Crystal & Case & Functional & Remark & Result \\
\hline
free-standing 1T-SnS$_{2}$ monolayer with Al at the S site & - & dielectric-dependent range-separated hybrid r2SCAN & the same atoms are lower as another defect; such values missed their lab check & transition level above valence band (0/-1) 2.92 eV; transition level below conduction band (0/-1) 0.66 eV; transition level relative to the vacuum level (0/-1) -5.10 eV; transition level above valence band (-1/-2) 3.31 eV; transition level below conduction band (-1/-2) 0.27 eV; transition level relative to the vacuum level (-1/-2) -4.71 eV \\
gas-phase reaction Sn(SiH3)Cl3 → SnCl3 + SiH3 & - & a collision-limit estimate on ωB97M-V//PBE0-D3(BJ) & not checked against measurements & log10 of an upper bound on the high-pressure rate constant in s⁻¹ (200 °C) -11.4; log10 of an upper bound on the high-pressure rate constant in s⁻¹ (300 °C) -6.2; log10 of an upper bound on the high-pressure rate constant in s⁻¹ (400 °C) -2.5 \\
one Sr atom on free-standing graphene with a divacancy & at the transition state for passing through & r2SCAN+rVV10 & - & distance from the sheet's mid-plane 0.00 Å; Bader charge of Sr 1.41 e; Hirshfeld moment of Sr 0.18 μB; net spin moment 2 μB; shortest Sr-C distance 2.26 Å; deformation energy of the sheet 5.01 eV \\
gas-phase dissociative ionization e⁻ + Si(nPr)(OMe)2 → Si(OMe)2⁺ + nPr + 2 e⁻ & - & PBE0-D3(BJ)//ωB97X-D3(BJ) & not checked against measurements & thermochemical threshold energy at 0 K 10.07 eV \\